DFT-HSE06 predicts that the complex formed by a F-for-O substitution and a Ge-for-Y substitution in cubic yttrium(III) oxide (energetically preferred configuration in each charge state) (remark: the supercell may bias an open shell's anisotropy; its two charges lie on unlike sites or axes; not checked against measurements) has a defect level E(0/-1) − Ev, hydrostatic strain with ΔV/V₀ = -1.5% of 4.765 eV, a defect level E(0/-1) − Ev, hydrostatic strain with ΔV/V₀ = +1.5% of 4.694 eV, an Ev-referenced 0/-1 charge-state transition energy at -2% biaxial strain in the (001) plane, most favourable orientation of 4.732 eV, an Ev-referenced 0/-1 charge-state transition energy at +2% biaxial strain in the (001) plane, most favourable orientation of 4.591 eV, a thermodynamic transition level (0/-1) relative to the valence band maximum, uniaxial stress along [110] giving -1% strain, energetically preferred orientation of 4.706 eV and a thermodynamic transition level (0/-1) relative to the valence band maximum, uniaxial stress along [110] giving +1% strain, energetically preferred orientation of 4.702 eV.

DFT-HSE06 predicts that Al on Ge's site next to S on Ge's site in diamond-cubic Ge in Fd-3m (in its lowest form at each charge) has a defect level E(+1/0) − Ev, hydrostatic strain with ΔV/V₀ = -1.5% of 0.488 eV, a defect level E(+1/0) − Ev, hydrostatic strain with ΔV/V₀ = +1.5% of 0.451 eV, an Ev-referenced +1/0 charge-state transition energy at -2% biaxial strain in the (001) plane, most favourable orientation of 0.364 eV, an Ev-referenced +1/0 charge-state transition energy at +2% biaxial strain in the (001) plane, most favourable orientation of 0.244 eV, a thermodynamic transition level (+1/0) relative to the valence band maximum, uniaxial stress along [110] giving -1% strain, energetically preferred orientation of 0.390 eV and a thermodynamic transition level (+1/0) relative to the valence band maximum, uniaxial stress along [110] giving +1% strain, energetically preferred orientation of 0.394 eV.

DFT-HSE06 gives the complex formed by a Sc-for-Hf substitution and a missing O atom in monoclinic hafnium dioxide (energetically preferred configuration in each charge state) (remark: the supercell may bias an open shell's anisotropy; its two charges lie on unlike sites or axes; not checked against measurements) a defect level E(+1/0) − Ev, hydrostatic strain with ΔV/V₀ = -1.5% of 4.037 eV, a defect level E(+1/0) − Ev, hydrostatic strain with ΔV/V₀ = +1.5% of 4.068 eV, a thermodynamic transition level ε(+1/0) relative to the valence band maximum under -2% biaxial strain in the (001) plane of 4.094 eV, a thermodynamic transition level ε(+1/0) relative to the valence band maximum under +2% biaxial strain in the (001) plane of 4.061 eV, a Fermi level above EV at which the stable charge state changes between +1 and 0, at -1% strain under uniaxial stress along [100] of 4.066 eV and a Fermi level above EV at which the stable charge state changes between +1 and 0, at +1% strain under uniaxial stress along [100] of 4.026 eV.

DFT-HSE06 predicts that the complex formed by substitutional Se and substitutional Se in diamond cubic silicon in Fd3̄m, cubic (energetically preferred configuration in each charge state) has a defect level E(+2/+1) − Ev, hydrostatic strain with ΔV/V₀ = -1.5% of 0.735 eV, a defect level E(+2/+1) − Ev, hydrostatic strain with ΔV/V₀ = +1.5% of 0.763 eV, an Ev-referenced +2/+1 charge-state transition energy at -2% biaxial strain in the (001) plane, most favourable orientation of 0.592 eV, an Ev-referenced +2/+1 charge-state transition energy at +2% biaxial strain in the (001) plane, most favourable orientation of 0.558 eV, a thermodynamic transition level (+2/+1) relative to the valence band maximum, uniaxial stress along [110] giving -1% strain, energetically preferred orientation of 0.684 eV and a thermodynamic transition level (+2/+1) relative to the valence band maximum, uniaxial stress along [110] giving +1% strain, energetically preferred orientation of 0.738 eV.